Task: estimate the r2SCAN+D3(BJ) result for 1T-vanadium disulfide.
Answer: DOS within ~0.4 eV of EF 0.520 states/eV per atom, spin polarisation in the vicinity of the Fermi level 68.82 % and highest spin moment of any atom 1.142 μ_B

Q: What does r2SCAN give for a neutral Sc-site vacancy in Mg2ScGe (space group P4/mmm) (periodic cell with 32 atoms)?
A: The DOS within ~0.4 eV of EF is 0.304 states/eV per atom.

Q: What does r2SCAN give for MnFeCo2Ni6 (space group P21/m)?
A: The DOS within ~0.4 eV of EF is 0.763 states/eV per atom, the spin polarisation in the vicinity of the Fermi level is -58.60 %, the highest spin moment of any atom is 3.619 μ_B and the ΔE_mix vs. P21/m MnFe3Ni6 and P21/m MnCo3Ni6 is -5.055 meV atom⁻¹.

Task: estimate the PBEsol result for Mg3Y3PdCuGa (space group P-6).
Answer: DOS within ~0.4 eV of EF 0.730 states/eV per atom

Task: estimate the optB86b-vdW result for Pd2GeSi (space group P4mm).
Answer: DOS within ~0.4 eV of EF 0.279 states/eV per atom

Task: estimate the HSE06 result for TaIrSi (space group P21/m).
Answer: DOS within ~0.4 eV of EF 0.249 states/eV per atom

Task: estimate the PBEsol result for diplatinum silicide (space group P31m).
Answer: DOS within ~0.4 eV of EF 0.195 states/eV per atom

Task: estimate the r2SCAN+SOC result for Cu3Au-type TiPt3.
Answer: DOS within ~0.4 eV of EF 0.660 states/eV per atom